Computed values

Within r²SCAN shifted to the HSE06 gap, LiCuZrS₃ [P2₁/m] is found to have an index of refraction for 589 nm light polarized perpendicular to the bc-plane of 3.07, a refractive index along the b axis at 589 nm of 3.31 and a refractive index n_c at 589 nm of 3.79. K₂CeMgS₄ [P2/m] was studied in r²SCAN+rVV10 shifted to the HSE06 gap, where its index of refraction at 589 nm for light polarized 31° from the c-axis equals 2.20, its refractive index along the b axis at 589 nm equals 2.42 and its refractive index at 589 nm in a direction 13° from the a axis equals 2.53. C₂₁H₃₀CuF₆Sb [R3] was studied in r²SCAN+rVV10 shifted to the HSE06 gap, where its n_o(589 nm) equals 1.74 and its refractive index n_c at 589 nm equals 1.63. Within r²SCAN shifted to the HSE06 gap, LaSeS [P2₁/c] is found to have a refractive index at 589 nm in a direction 3° from the a axis of 2.96, a refractive index at 589 nm for light polarized nearly perpendicular to the ab plane of 4.10 and a refractive index along the b axis at 589 nm of 4.09. AuInS [P2₁/c] was studied in r²SCAN shifted to the HSE06 gap, where its refractive index at 589 nm for light polarized nearly perpendicular to the ab plane equals 3.18, its refractive index along the b axis at 589 nm equals 4.92 and its refractive index at 589 nm in a direction 5° from the a axis equals 4.85. KMgSbTe₃ [P2₁/m] was studied in r²SCAN+rVV10 shifted to the HSE06 gap, where its index of refraction at 589 nm for light polarized 5° from the c-axis equals 3.30, its refractive index n for 589 nm light polarised nearly normal to the b–c plane equals 4.11 and its refractive index along the b axis at 589 nm equals 5.43. Within r²SCAN shifted to the HSE06 gap + SOC, WMoTe₂Se₂ [P3m1] is found to have a n_o(589 nm) of 4.72 and a refractive index n_c at 589 nm of 3.73. Within r²SCAN shifted to the HSE06 gap, PbLuF₅ [C2/c] is found to have a refractive index at 589 nm in a direction 39° from the a axis of 1.73, a refractive index along the b axis at 589 nm of 1.74 and an index of refraction at 589 nm for light polarized 42° from the c-axis of 1.75. C₁₀H₁₂N₄O [P2/c] was studied in r²SCAN+rVV10 shifted to the HSE06 gap, where its refractive index at 589 nm for light polarized nearly perpendicular to the ab plane equals 1.63, its refractive index along the b axis at 589 nm equals 2.10 and its refractive index at 589 nm in a direction 3° from the a axis equals 3.03. Ba₂Sr₂Sb₃ [C2/m] was studied in r²SCAN+rVV10 shifted to the HSE06 gap, where its refractive index at 589 nm in a direction 18° from the a axis equals 3.61, its refractive index along the b axis at 589 nm equals 3.54 and its index of refraction at 589 nm for light polarized 53° from the c-axis equals 3.68. LiTaO₃ [R-3c] was studied in r²SCAN shifted to the HSE06 gap, where its n_o(589 nm) equals 2.16 and its refractive index n_c at 589 nm equals 2.21. In experiments on LiTaO3 (R3c), the refractive index is 2.1834 (single crystal, at 600 nm, in the basal plane, 298 K) and the refractive index is 2.18 (at 630 nm, along c, 298 K). Within r²SCAN+rVV10 shifted to the HSE06 gap, Sr(SH)Cl [C2/m] is found to have a refractive index at 589 nm in a direction 28° from the a axis of 1.74, a refractive index along the b axis at 589 nm of 1.75 and an index of refraction at 589 nm for light polarized 15° from the c-axis of 1.77.